r2SCAN+U gives Ba₄Mn₃Ga(P₂O₇)₄ in P1 (remark: the magnetic order is undecided) a magnetization M of 0.14 μB/atom.
r2SCAN+rVV10 predicts that AgGaTeS in Cc has a magnetization M of 0.00 μB/atom.
r2SCAN meta-GGA predicts that orthorhombic perovskite SrSnO₃ in Pnma has an optical dielectric constant calculated with r2SCAN of 3.98.
HSE06 hybrid DFT gives Ba₁₂SrO₆(O₂)₇ in R3̄ a calculated minimum direct energy gap of 5.03 eV and a calculated Eg^SOC of 5.03 eV.
LDA against the same mixture relaxed again gives Ca5Te3 in I4/mmm (compare: mixture) an energy above the competing phase assemblage in the local-density approximation of 97 meV/atom.
GGA-PBEsol gives 3R-AgNiO₂ a density of 7.43 g/cm^3, a decomposition energy ΔEd (compound minus competing phases) of -20 meV/atom and a total DOS at the Fermi energy of 0.47 per eV per atom.
HSE06 hybrid DFT gives double perovskite La₂MgZrO₆ a calculated minimum direct energy gap of 5.98 eV, a density of 6.16 g/cm^3 and a decomposition energy ΔEd (compound minus competing phases) of 17 meV/atom.
HSE06 hybrid DFT gives Sr₅CaSi₂O₁₀ in P4/mcc a cell volume per atom of 14.0 Å³ per atom.
r2SCAN+rVV10 predicts that RhZn₂Ga in Cmme has a bulk modulus K of 157 GPa.
r2SCAN meta-GGA gives AgAu₂ScGa₂O₆ in C2/m a formation energy per atom of -1.72 eV per atom.
r2SCAN+D4 gives the (201) surface of Ge29Se27 in Cm a surface energy of 0.24 J/m².
r2SCAN meta-GGA gives RbBa₂Sr₂Ca₂H₅S₄ in I4/mmm a cell volume per atom of 23.4 Å³ per atom.
r2SCAN meta-GGA gives ScMo₂N₄ in Pnnm a bulk modulus K of 228 GPa.
r2SCANh predicts that Ti₄Sn₁₄IrTaO₄₀ in P1̄ has a cell volume per atom of 11.6 Å³ per atom.
r2SCAN meta-GGA predicts that Li₆BaCa₃P₂N₈ in P3̄m1 has a density of 3.36 g/cm^3, a decomposition energy ΔEd (compound minus competing phases) of 34 meV/atom and a cohesive energy of 4.11 eV per atom.
r2SCAN meta-GGA predicts that K₂Ra₂BaO₄ in Cm has a bulk modulus K of 32 GPa.
r2SCAN meta-GGA predicts that Ti4Nb4Re4Hg3 in I4/mmm has a cell volume per atom of 17.2 Å³ per atom.
r2SCAN meta-GGA predicts that Ca₉W₂O₉ in P4/nmm has a shear modulus G of 86 GPa and an E-modulus of 211 GPa.
r2SCAN meta-GGA gives Cu₆PtO₈ in C2/m a calculated minimum direct energy gap of 0.16 eV.
r2SCAN+rVV10 gives Ga₂Se₃ in P3m1 a magnetization M of 0.00 μB/atom.
r2SCAN meta-GGA predicts that kotulskite (PdTe) in P6₃/mmc has a formation energy per atom of -0.35 eV per atom. Measurements on PdTe (P63/mmc) find a formation enthalpy of -9 kcal/mol (298 K).
GGA-PBEsol predicts that the (2 1 0) surface of LiPt₂Be in Fm3̄m has a surface energy of 1.99 J/m².
r2SCAN+rVV10 gives SrPbS₂ in I4₁/amd a cell volume per atom of 26.8 Å³ per atom.
r2SCAN+U predicts that Ba₆VMo₅O₂₄ in P1̄ (spin-unpolarized) has a formation energy per atom of -2.65 eV per atom.
HSE06 hybrid DFT gives Zn2GeSiP4 in I-4 a calculated energy gap of 1.88 eV.
GGA-PBEsol gives ReFeB4 in Pmma a shear modulus G of 233 GPa and an E-modulus of 562 GPa.
r2SCAN meta-GGA gives SrHfF₆ in Fm3̄m a formation energy per atom of -4.13 eV per atom.
r2SCAN meta-GGA gives W2ReC3 in P-62m a density of 15.93 g/cm^3, a decomposition energy ΔEd (compound minus competing phases) of 47 meV/atom, a cohesive energy of 7.81 eV per atom and a total DOS at the Fermi energy of 0.24 per eV per atom.
r2SCAN meta-GGA predicts that KTi₉Ta₃C₈O₆ in P31m has a bulk modulus K of 106 GPa.
DD-RSH-CAM, as a correction to r2SCAN+rVV10 predicts that the (0 0 1) surface of KLi₂AgP₂O₇ in C222₁ (remark: a learned potential puts a cut that couldn't be used 0.06 J/m² lower) has an ionization energy (IE) calculated with the DD-RSH-CAM hybrid functional of 8.40 eV and a DD-RSH-CAM electron affinity of 0.50 eV.
r2SCAN meta-GGA gives Zr12Si8SeS3 in Pmm2 a cell volume per atom of 17.9 Å³ per atom.
r2SCAN meta-GGA gives bixbyite-type Zr₂ON₂ in Ibca an optical dielectric constant calculated with r2SCAN of 7.26.